Computed values

Formula & System & Theory & Remark & Result \\
\hline
octafluorocyclobutane adsorbed on bare monoclinic ZrO2(-111) & adsorbed as the whole molecule, 0.75 per square nanometre & ωB97M-V//r²SCAN+rVV10 & not checked against measurements & adsorption energy (negative if bound) -0.66 eV \\
bilayer of GaSe-type In2SSe (Se-In-In-S from the bottom) on InSe in AbbA AbbA stacking & registry given bottom first, anions in caps, strained to a shared lattice constant a & HSE06-D3(BJ) on r²SCAN+rVV10 geometries & not checked against measurements; sensitive to the layer spacing, which this method didn't relax & total energy relative to the AbbA BccB-stacked bilayer 131.89 meV per unit cell \\